Computed values

Q: What does GGA-PBE give for the (110) PbSn$_{4}$Se$_{5}$ surface (I4/mmm) (9.0 Å thick film)?
A: The calculated smallest direct gap is 0.261 eV.

Task: estimate the rev-vdW-DF2 result for a sheet of Mo4S5SeTe2 (Cm) (1 layer) (remark: doubtful).
Answer: electron affinity 3.9 eV

Q: What does PET-OMat-S (machine-learned potential) give for B substituting for N in Hf2Mo2CN (Cmmm) (1 in 4)?
A: The substitution energy is 2.4 eV.

Q: What does GGA-PBEsol give for the (110) CsKSe surface (F$\bar{4}$3m) (8.5 Å thick film)?
A: The electron affinity is 1.8 eV.

Task: estimate the PBE0 result for ordered Ba$_{0.5}$Sr$_{0.5}$Hf$_{0.5}$Ti$_{0.5}$O$_{3}$ (I$\bar{4}$).
Answer: calculated band gap 4.8 eV

Q: What does GGA-PBE give for a (001) slab of AuCuFe$_{2}$Bi$_{2}$ (thickness: approx. 8 Å)?
A: The work function is 3.8 eV.

Q: What does r²SCAN give for a two-dimensional crystal of Cr$_{2}$MoS$_{6}$ (C2/m) (number of layers: 2)?
A: The net moment is 0.3 μB per atom.

Q: What does PET-OMat-S (machine-learned potential) give for GeBi$_{2}$Se$_{2}$Te$_{2}$ (R$\bar{3}$m)?
A: The volume is 29 Å³ per atom.

Q: What does PET-OMat-S+D3(BJ) (machine-learned potential) give for Mg$_{3}$SSe$_{2}$ (P$\bar{3}$m1)?
A: The volume is 19 Å³ per atom.

Task: estimate the GGA-PBE result for the (11-20) surface of CuPt-ordered Ga2AsSb (R3m) (8.3 Å film).
Answer: electron affinity 3.9 eV

Task: estimate the GGA-PBEsol result for the (11$\bar{2}$0) Ga$_{2}$NAs surface (R3m) (7.1 Å thick film).
Answer: mean distance to the nearest neighbour 2.041 Å, distance between the film's outermost nuclei 6.616 Å and shortest distance between two atoms 1.885 Å

Task: estimate the PBE+D3 result for a magnesium-for-bismuth substitution (MgBi) (next to 1 Se and 5 Te) in BiSbSeTe$_{2}$ (P1) (site fraction 1/6) (remark: doubtful: it includes the strain energy of another functional's geometry).
Answer: substitution energy -1.0 eV

Task: estimate the PET-OMAD-S (machine-learned potential) result for SrInAl$_{2}$Sb (P3m1).
Answer: energy of formation -0.2 eV per atom

Task: estimate the HSE06@PBE result for GeSiO4 (P21).
Answer: calculated band gap 5.7 eV

Task: estimate the PW91 result for the (100) CoCuSi$_{2}$ surface (Pmn2$_{1}$) (12.0 Å thick film) (remark: doubtful: it includes the strain energy of another functional's geometry).
Answer: surface energy 1.8 J/m²

Q: What does MS2 give for Pt3Pd3Si2Ge (P-6) (remark: doubtful: it includes the strain energy of another functional's geometry)?
A: The energy of formation is -0.6 eV per atom.

Task: estimate the PET-OMat-S (machine-learned potential) result for Pb3S2Se (P-3m1).
Answer: volume 28 Å³ per atom

Task: estimate the B3LYP result for ordered In$_{0.4}$Ga$_{0.4}$Al$_{0.2}$Sb$_{0.2}$As$_{0.8}$ (Cm) (remark: doubtful: it includes the strain energy of another functional's geometry).
Answer: energy of mixing from In2Ga2AlSb5 and In2Ga2AlAs5 in the Cm structure 12.16 meV/atom

Task: estimate the PBE+D3(BJ) result for a two-dimensional crystal of HfSe$_{2}$ (P6$_{3}$/mmc) (number of layers: 4).
Answer: electron affinity 5.6 eV

Task: estimate the GGA-PBEsol result for Sc$_{4}$Al$_{3}$Ru (Im$\bar{3}$m).
Answer: calculated band gap 0.0 eV

Task: estimate the GGA-PBEsol result for the neutral magnesium vacancy (VMg) (site 1 of 2) in MgZn$_{2}$O$_{3}$ (P3m1) (supercell size: 36 atoms) (remark: doubtful: the moment doesn't fit the electron count, so bands are partly filled on this k-mesh).
Answer: net spin moment of the cell 1.755 μB and largest spin moment on one atom 0.304 μB

Task: estimate the GGA-PBEsol result for ordered CdTe$_{0.5}$Se$_{0.5}$ (P$\bar{4}$m2).
Answer: volume 31 Å³ per atom

Task: estimate the r²SCAN result for a neutral H interstitial in Ca3ZnCu2O6 (P2/m) (24-atom cell) (remark: doubtful).
Answer: density of states within about 0.4 eV of the Fermi level 0.148 states/eV per atom

Q: What does HSE06@PBE give for the (110) surface of CsCl-type CsBr (Pm-3m) (12.0 Å film)?
A: The calculated band gap is 5.1 eV.
Experimentally, bulk CsBr (Pm-3m) has a band gap of 7.3 eV.

Task: estimate the r2SCAN+rVV10 result for Ti$_{2}$Sn$_{2}$MoSe$_{10}$ (C2).
Answer: density of states within about 0.4 eV of the Fermi level 0.415 states/eV per atom

Q: What does TPSS give for Pt3Au2Ag (Amm2)?
A: The density of states within about 0.4 eV of the Fermi level is 0.526 states/eV per atom.

Q: What does GGA-PBEsol give for rhombohedral LaAlO$_{3}$?
A: The static permittivity is 27.
Measurements on it find a static permittivity of 23 (perovskite).

Q: What does PET-OMat-S+D3(BJ) (machine-learned potential) give for a sheet of orthorhombic Sb2Se3 (Pnma) (1 layer)?
A: The cleavage energy is 0.5 J/m².

Q: What does GGA-PBEsol give for the (100) InGa$_{2}$N$_{3}$ surface (Cmc2$_{1}$) (14.9 Å thick film)?
A: The surface energy is 1.7 J/m².

Task: estimate the GGA-PBEsol result for a phosphorus-for-sulfur substitution (PS) in a sheet of WSSe (site fraction 1/12) (remark: doubtful).
Answer: work function 5.5 eV

Q: What does rev-vdW-DF2 give for TiAsCl (P3m1) (remark: doubtful)?
A: The mean electron mass is 0.97 electron masses.

Task: estimate the GGA-PBEsol result for a ruthenium-for-osmium substitution (RuOs) in SrCaOsH$_{6}$ (F$\bar{4}$3m) (site fraction 1/4).
Answer: substitution energy -0.1 eV